Calculated properties

1. SiH₄* → SiH₃* + H* on Mo(321) precovered with 5.4 Si/nm², 1.11 nm² surface supercell: optB88-vdW//rev-vdW-DF2 (remark: the same calculation in rev-vdW-DF2 missed its lab check on clean surfaces' barriers; the clean surface's value is doubtful) transition-state destabilisation relative to the clean surface, both energies referenced to the gas (positive = less stable) 0.54 eV
2. gaseous WCl2, name: tungsten dichloride: G0W0@ωB97X-D3(BJ)//ωB97X-D3(BJ) (remark: not checked against measurements; a ground state's spin is unsure) binding energy of occupied level 7 counted down from the HOMO, degenerate levels counted once 13.9 eV, binding energy of occupied level 8 counted down from the HOMO, degenerate levels counted once 14.2 eV, binding energy of occupied level 9 counted down from the HOMO, degenerate levels counted once 24.6 eV, binding energy of occupied level 10 counted down from the HOMO, degenerate levels counted once 24.9 eV